Simulation summary

formula & symmetry & system & theory & remark & result \\
\hline
EuCd & Pnma & - & DFT-PBEsol & - & N(E) within ~0.4 eV of E$_{F}$ 3.074 states/eV per atom; spin polarisation in the vicinity of the Fermi level 75.61 %; polycrystalline shear modulus in the Voigt-Reuss-Hill approximation 8.00 GPa; modulus of elasticity (Hill average) 21.97 GPa; highest spin moment of any atom 6.933 μ_B; Poisson's ratio ν$_{H}$ in the Hill approximation 0.373 \\
TaWMo$_{2}$Se$_{8}$ & P-6m2 & +3% biaxial strain parallel to (0001), zero out-of-plane strain & GFN1-xTB (tight binding) & doubtful: it relaxed to a cell whose proportions differ from the given one's by over 8% & N(E) within ~0.4 eV of E$_{F}$ 0.354 states/eV per atom; strain energy 17.96 meV per atom; mean biaxial stress (tension positive) 4.654 GPa \\
Nb2RuCu3 & P63/mmc & on the lattice of Nb2RuAl3 & hybrid DFT (HSE06) & - & N(E) within ~0.4 eV of E$_{F}$ 0.839 states/eV per atom \\
Sn2Se3Te & P-6m2 & on the lattice of Ti2Se3Te & rev-vdW-DF2 & - & N(E) within ~0.4 eV of E$_{F}$ 0.599 states/eV per atom \\
Ba2Cr4As4N & Pmmm & no spin & DFT-PBEsol & - & N(E) within ~0.4 eV of E$_{F}$ 1.016 states/eV per atom; ΔE vs. ferromagnetic start 140.8 meV per Cr atom \\
Sc$_{6}$Mn$_{3}$AlGa$_{2}$C$_{3}$ & C2/m & -1.6% [100] uniaxial strain & DFT-PBEsol & - & N(E) within ~0.4 eV of E$_{F}$ 0.445 states/eV per atom; strain energy 2.425 meV per atom; axial stress under uniaxial loading (tensile positive) -3.256 GPa \\
Hf$_{3}$Ta$_{2}$WN$_{6}$ & P3m1 & -1.5% [11-20] uniaxial strain & WC & - & N(E) within ~0.4 eV of E$_{F}$ 0.313 states/eV per atom \\
ScGeTe$_{4}$ & Cmc2$_{1}$ & at 6 GPa & rev-vdW-DF2 & - & N(E) within ~0.4 eV of E$_{F}$ 0.403 states/eV per atom \\
V$_{7}$W$_{5}$ & Cmmm & in the Ta$_{7}$W$_{5}$ lattice & DFT-PBEsol & - & N(E) within ~0.4 eV of E$_{F}$ 1.300 states/eV per atom \\
RhSn$_{2}$ & Cmce & biaxially strained by +1% in the (010) plane & DFT (r2SCAN) & - & N(E) within ~0.4 eV of E$_{F}$ 0.356 states/eV per atom; strain energy 2.517 meV per atom; mean biaxial stress (tension positive) 1.975 GPa \\
V10Ru & C2/m & +2% biaxial strain in the (001) plane, other dimensions held & DFT (r2SCAN) & - & N(E) within ~0.4 eV of E$_{F}$ 1.290 states/eV per atom; mean biaxial stress (tension positive) 7.925 GPa \\
Ru$_{2}$Ir$_{9}$Co & P4/mmm & at 1.5 GPa & DFT-PBEsol & - & N(E) within ~0.4 eV of E$_{F}$ 0.985 states/eV per atom; spin polarisation in the vicinity of the Fermi level -0.59 %; highest spin moment of any atom 0.561 μ_B \\
Sn4Si3 & R3m & +1% biaxial strain in the (0001) plane & DFT (LDA) & - & N(E) within ~0.4 eV of E$_{F}$ 0.096 states/eV per atom \\
Nb$_{3}$HfO$_{8}$ & Pmmm & +1% [100] uniaxial strain & DFT (r2SCAN) & - & N(E) within ~0.4 eV of E$_{F}$ 0.449 states/eV per atom; strain energy 0.981 meV per atom; axial stress under uniaxial loading (tensile positive) 2.474 GPa \\
CdScPdNi & P42/mmc & - & DFT-PBEsol & - & N(E) within ~0.4 eV of E$_{F}$ 0.614 states/eV per atom; energy relative to the F-43m ordering 59.66 meV per atom \\
Hf$_{4}$ZrTi$_{3}$O$_{4}$ & Cm & - & DFT (r2SCAN) & - & N(E) within ~0.4 eV of E$_{F}$ 0.307 states/eV per atom \\
Ga$_{5}$N$_{3}$Se$_{3}$ & Pmm2 & - & DFT (LDA) & - & N(E) within ~0.4 eV of E$_{F}$ 0.069 states/eV per atom \\
Co$_{9}$ZnGa$_{2}$ & P4/mmm & in the Cu$_{9}$ZnGa$_{2}$ lattice & LDA (VWN) & - & N(E) within ~0.4 eV of E$_{F}$ 1.536 states/eV per atom; spin polarisation in the vicinity of the Fermi level -78.06 %; highest spin moment of any atom 1.583 μ_B \\
TaZrTi$_{2}$O$_{8}$ & P422 & - & DFT (r2SCAN) & - & N(E) within ~0.4 eV of E$_{F}$ 0.253 states/eV per atom; spin polarisation in the vicinity of the Fermi level 88.93 %; highest spin moment of any atom 0.445 μ_B \\
La4ZnCdAs8 & I-42m & +1.5% uniaxial strain along [100] & DFT (r2SCAN) & - & N(E) within ~0.4 eV of E$_{F}$ 0.248 states/eV per atom; strain energy 2.086 meV per atom; axial stress under uniaxial loading (tensile positive) 1.778 GPa \\
WCu$_{3}$ & Pmmn & in the WNi$_{3}$ lattice & TM & - & N(E) within ~0.4 eV of E$_{F}$ 0.741 states/eV per atom \\
K$_{2}$NaYb$_{3}$S$_{6}$ & C2/m & - & DFT (r2SCAN) & doubtful: a missing or small moment may come from starting with too little spin, or none & N(E) within ~0.4 eV of E$_{F}$ 2.662 states/eV per atom \\
Zr4In2AlGa & Cmmm & +2% biaxial strain in the (001) plane, other dimensions held & optB88-vdW & - & N(E) within ~0.4 eV of E$_{F}$ 0.714 states/eV per atom \\
Fe8Au & Immm & spins alternating (001) planes & HSE03 & doubtful: the cells may differ in a second way, such as a distortion that only some of them made, so their differences needn't come from the stated change & N(E) within ~0.4 eV of E$_{F}$ 0.646 states/eV per atom; highest spin moment of any atom 2.994 μ_B \\